Simulation summary

We ran TASK on ordered In$_{0.25}$Ga$_{0.25}$Al$_{0.5}$Sb (Amm2, #38) and found that its harmonic average of the effective mass of holes over crystal directions is 0.161 m_e.

When SrScZn2Ga2 (P-3m1) is calculated with DFT-r2SCAN, the second-order elastic constant C$_{33}$ is 89.70 GPa, the second-order elastic constant C$_{44}$ is 35.10 GPa, the ν$_{VRH}$ is 0.202, the polycrystalline longitudinal elastic wave velocity v$_{l}$ is 4.794 km s⁻¹, the S-wave velocity of the polycrystalline material is 2.930 km s⁻¹ and the Debye temperature from elastic wave velocities is 349.9 K.